First-principles data

DFT-r2SCAN run on Sm3WO6(BO3) (P63) finished: number of 5d electrons per samarium atom in filled states = 1.1, centroid of the occupied Sm 5d PDOS (E_VBM = 0) = -2.59 eV, number of 5d electrons per tungsten atom in filled states = 3.0, centroid of the occupied W 5d PDOS (E_VBM = 0) = -4.02 eV, number of 2p electrons per boron atom in filled states = 1.0, centroid of the occupied B 2p PDOS (E_VBM = 0) = -4.21 eV
r²SCAN+U run on La2BiNiO6 (P21/c) finished: number of 6p electrons per bismuth atom in filled states = 1.2, barycentre of the filled part of the Bi 6p band referenced to the Fermi energy = -4.99 eV, number of 3d electrons per nickel atom in filled states = 8.2, barycentre of the filled part of the Ni 3d band referenced to the Fermi energy = -3.44 eV, number of 2p electrons per oxygen atom in filled states = 4.9, barycentre of the filled part of the O 2p band referenced to the Fermi energy = -3.21 eV